Calculated properties

Calculations on ScNi2Zn10 in P-1 with HSE yield a near-Fermi-level density of states (DOS, window half-width ≈ 0.4 eV) of 0.322 states/eV per atom.

With OFR2, we obtain for neutral magnesium on the platinum site (site 2 of 4) in MgPt9Al2 in P4/mmm (48-atom cell) a near-Fermi-level density of states (DOS, window half-width ≈ 0.4 eV) of 0.602 states/eV per atom.

With r²SCAN, we obtain for a neutral Te-on-Pd antisite (site 1 of 2) in Pd3AuTe8 in C2/m (36-atom cell) a near-Fermi-level density of states (DOS, window half-width ≈ 0.4 eV) of 0.480 states/eV per atom.

Calculations on a neutral lanthanum vacancy defect in Mg3La3AuIn2 in P31m (27-atom cell) with GGA-PBEsol yield a near-Fermi-level density of states (DOS, window half-width ≈ 0.4 eV) of 0.872 states/eV per atom.

Calculations on a zinc dopant on a gold site in Mg2RhAu in P4/mmm (1 in 8) with r²SCAN yield a near-Fermi-level density of states (DOS, window half-width ≈ 0.4 eV) of 0.292 states/eV per atom.

Calculations on a chlorine dopant on a sulfur site (4-fold site) in RuCo8S8 in I4/mmm (1 in 16) with GGA-PBEsol yield a near-Fermi-level density of states (DOS, window half-width ≈ 0.4 eV) of 0.550 states/eV per atom.

Calculations on 1T-SiTe2 with r2SCAN+D3(BJ) yield a near-Fermi-level density of states (DOS, window half-width ≈ 0.4 eV) of 0.388 states/eV per atom.

Calculations on a neutral Ru vacancy in Y4RuIr in C2/c (24-atom cell) with HSE yield a near-Fermi-level density of states (DOS, window half-width ≈ 0.4 eV) of 0.711 states/eV per atom.